Calculations on [Fe(C$_{2}$H$_{8}$N$_{2}$)(H$_{2}$O)$_{4}$]2+ in water (octahedral, quintet, ligand bound by 2 amine N; ligand, in any protonation state: ethylenediamine) with ωB97M-V/SMD//B3LYP-D4 with no outer waters yield a lowest Wiberg bond order from Fe to the ligand's amine N of 0.20, a highest Wiberg bond order from Fe to the ligand's amine N of 0.21, a smallest Fe–O(water) Wiberg bond index (WBI) of 0.14 and a greatest Fe–O$_{w}$ Wiberg index among the water ligands of 0.16.